When an Ir<sub>4</sub>LaB<sub>4</sub>(110) slab [No. 86] (top layer a half layer of La, then B) is calculated with r²SCAN, the directionally averaged tensile surface stress is 2.3 N/m. We ran r2SCAN+rVV10 on the (111) surface of LaTe2 [P4/nmm] (ending in La over Te) and found that its directionally averaged tensile surface stress is 1.1 N/m. We ran r²SCAN on the (110) surface of MnCo [Pm-3m] (ending in MnCo over MnCo) and found that its directionally averaged tensile surface stress is -1.5 N/m. When a VTiLa<sub>2</sub>O<sub>6</sub>(10-1) slab [No. 14] (top layer O, then O and O) is calculated with r2SCAN+U, the directionally averaged tensile surface stress is 1.3 N/m. We ran r²SCAN on an In<sub>2</sub>RhGd(100) slab [No. 63] (top layer In2RhGd, then In2RhGd) and found that its directionally averaged tensile surface stress is 1.6 N/m. We ran r²SCAN on a Ta<sub>2</sub>CuO<sub>6</sub>(110) slab [No. 136] (top layer 3 O, then Cu<sub>2</sub>Ta<sub>4</sub>O<sub>6</sub>) and found that its directionally averaged tensile surface stress is 2.7 N/m. When a Sc<sub>5</sub>As<sub>2</sub>Se(010) slab [No. 62] (top layer As, then Sc) is calculated with r²SCAN, the directionally averaged tensile surface stress is 1.3 N/m. When a (001) slab of paolovite (SnPd<sub>2</sub>) (top layer Pd, then Sn) is calculated with r²SCAN, the directionally averaged tensile surface stress is 1.9 N/m.